First-principles data

Formula, Symmetry, System, Functional, Remark, Result
simple cubic As, -, -, PBE+D3(BJ), doubtful, electronic density of states near the Fermi level (within about 0.2 eV) 0.403 states/eV per atom
ZrW2MoN4, P3m1, -, DFT (PBEsol), -, electronic density of states near the Fermi level (within about 0.2 eV) 0.361 states/eV per atom
PbZn2SSe2, P-3m1, -, DFT-LDA, -, electronic density of states near the Fermi level (within about 0.2 eV) 0.072 states/eV per atom
SrTi2HfO6, R32, -, r2SCAN meta-GGA, -, electronic density of states near the Fermi level (within about 0.2 eV) 0.300 states/eV per atom; spin polarization around the Fermi energy 82.95 %; highest spin moment of any atom 0.584 μ_B
3R-CaSi2, R-3m, +1.2% biaxial strain in the (0001) plane, PW91, -, electronic density of states near the Fermi level (within about 0.2 eV) 0.234 states/eV per atom; mean Fermi speed 4.044 10⁵ m/s
Fe6GaSn, P4/mmm, at 10 GPa, DFT (PBEsol), -, electronic density of states near the Fermi level (within about 0.2 eV) 0.571 states/eV per atom; spin polarization around the Fermi energy -58.74 %; highest spin moment of any atom 2.289 μ_B
B2 YRh, Pm-3m, -, WC, doubtful, electronic density of states near the Fermi level (within about 0.2 eV) 0.560 states/eV per atom; mean Fermi speed 4.792 10⁵ m/s
CaGa4, I4/mmm, -, LDA (VWN), -, electronic density of states near the Fermi level (within about 0.2 eV) 0.249 states/eV per atom
YNbCoAu, Amm2, +1.5% strain applied along the [001] axis, AM05, -, electronic density of states near the Fermi level (within about 0.2 eV) 0.550 states/eV per atom; mean Fermi speed 3.360 10⁵ m/s
PdNiGe2, Pmn21, -3.6% biaxial strain in the (001) plane, PW91, -, electronic density of states near the Fermi level (within about 0.2 eV) 0.342 states/eV per atom
TaCu, R-3m, -, rSCAN, -, electronic density of states near the Fermi level (within about 0.2 eV) 0.719 states/eV per atom; mean Fermi speed 5.574 10⁵ m/s
sudburyite (PdSb), -, -, DFT (PBEsol), -, electronic density of states near the Fermi level (within about 0.2 eV) 0.476 states/eV per atom